Simulation summary

InAl3P4 in P-43m, S on P's site, an ordered alloy / r2SCAN / Bader charge on S for defect charge state q = +1: -1.51 e
MgZnSe₂ in #115, S-for-Se substitution (S_Se), alloy with an ordered atomic arrangement / r2SCAN+rVV10 / Bader charge on S for defect charge state q = 0: -1.32 e